Simulation summary

r2SCAN gives Y3Mg3Rh2Pt (P-62m) a formation energy of -0.77 eV per atom.

r2SCAN gives copper nickel selenide (CuNi<sub>2</sub>Se<sub>4</sub>) (Cmmm) a nearest neighbours (Ni–Se) of 2.35 Å and a nearest neighbours (Cu–Se) of 2.37 Å.

r2SCAN predicts that the Mg-Pd-Zn compound Mg<sub>4</sub>PdZn (I422) has a shear modulus of 21.1 GPa, a Young's modulus of 56.9 GPa, a Poisson ratio of 0.35, a density of 3.94 g/cm³, a hydrostatic bulk modulus of 62.4 GPa and a universal anisotropy index of 5.6.

r2SCAN gives the Ca-Y-Ag compound CaYAg<sub>10</sub> (Pmmm) a permittivity at 633 nm (ε1) of -14 and a permittivity at 633 nm (ε2) of 6.8.

r2SCAN predicts that the Er-Ni-Sn compound Er<sub>6</sub>Ni<sub>2</sub>Sn (Immm) has a shear modulus of 28.7 GPa, a Young's modulus of 74.9 GPa, a Poisson ratio of 0.31, a density of 9.38 g/cm³, a hydrostatic bulk modulus of 64.2 GPa and a universal anisotropy index of 0.08.

r2SCAN gives iron ruthenium phosphide (FeRuP<sub>4</sub>) (P2/m) a hole mass (at 18° from the normal to the ab plane) of 0.59 m_e, a hole mass (at 18° from a) of 0.74 m_e and a hole mass (along b) of 1.0 m_e.

r2SCAN+rVV10 predicts that NbH<sub>10</sub>C<sub>4</sub>OS<sub>2</sub>Cl<sub>3</sub> (P1) has a calculated least direct gap of 2.33 eV.

r2SCAN+rVV10 gives titanium niobium telluride (Ti<sub>4</sub>NbTe<sub>8</sub>) (C2/m) a site moments (Nb) of 0.93 μB.

r2SCAN gives the Y-Co-Al compound Y<sub>2</sub>CoAl<sub>8</sub> (P4/mmm) an absorption of a small sphere in water (400 to 700 nm) of 11 μm²/μm³ and an absorption of a small sphere in water (700 to 1350 nm) of 5.1 μm²/μm³.

r2SCAN gives the Ti-Nb-Ru compound Ti<sub>5</sub>NbRu<sub>4</sub> (P4/mmm) a reflectance (450 nm) of 59 %, a reflectance (550 nm) of 58 %, a reflectance (633 nm) of 58 % and a reflectance (650 nm) of 57 %.

r2SCAN predicts that calcium aluminum silicide (Ca<sub>2</sub>Al<sub>3</sub>Si) (R-3m) has a formation energy of -0.37 eV per atom.

r2SCAN+U+rVV10 gives magnesium manganese indium bromide (MgMnIn<sub>2</sub>Br<sub>6</sub>) (P-1) a mean Bader basin volume (Mg) of 5.9 Å³, a mean Bader basin volume (Mn) of 12.0 Å³, a mean Bader basin volume (In) of 30.9 Å³ and a mean Bader basin volume (Br) of 34.5 Å³.